Calculated properties

[ωB97M-V//ωB97X-D3(BJ)] the gas-phase dissociative electron attachment e⁻ + TiCl3(hfac) → TiCl3⁻ + hfac, hfac: hexafluoroacetylacetonato (remark: not checked against measurements; far from the other functionals): thermochemical threshold at 0 K = 1.34 eV
[DD-RSH-CAM] zirconium silicate (space group I4_1/amd), Ag_{Si} defect: Ag–O nearest-neighbour bond length for charge -1 = 1.85 angstrom, off-center displacement of Ag (charge state -1) = 0.59 angstrom, Ag–O nearest-neighbour bond length for charge -2 = 1.92 angstrom, off-center displacement of Ag (charge state -2) = 0.62 angstrom, Ag–O nearest-neighbour bond length for charge -3 = 1.99 angstrom, off-center displacement of Ag (charge state -3) = 0.83 angstrom
[r2SCAN ΔSCF on r2SCAN+rVV10 geometries] bare cubic TaN(100), distorted, Mo atom (in Cl4MoO; bonded to O and 4 Cl, and to N and 2 Ta of the surface) of reacted MoOCl4 (split into Cl4Mo (on N and Ta) and O (on Ta)), coverage 0.65 per nm² (remark: not checked against measurements; the thin slab distorts; the surface is metastable, as it has a lower form; the slab is probably too thin, so it may be 0.4 eV off; other products may be lower; less sure for a transition metal in a compound): work-function-corrected Mo 3d5/2 binding-energy shift (φ of the adsorbate-free surface added) relative to Mo coordinated by O and 4 Cl in the free MoOCl4 molecule = -8.37 eV, initial-state part of the Mo 3d5/2 shift (relative to Mo bonded to O and 4 Cl in gaseous MoOCl4, after adding the adsorbate-free surface's work function) = -4.89 eV, final-state (screening) part of the Mo 3d5/2 shift (relative to Mo bonded to O and 4 Cl in gaseous MoOCl4, after adding the adsorbate-free surface's work function) = -3.48 eV
[r2SCAN+rVV10] (101) surface of α-cristobalite SiO2 with 4.9 Q³ silanols per nm², reaction O-SiH2(NEt2)* + H2O → O-SiH(NEt2)(OH)* + H2 (co-reactant's ligand exchange; following O-H* + SiH2(NEt2)2 → O-SiH2(NEt2)* + HNEt2; the grafted Si is bonded to one O of the surface), simulation cell of area 1.63 nm² (remark: not checked against measurements; includes a rearrangement after desorption): ΔE_des (gaseous product) = -0.41 eV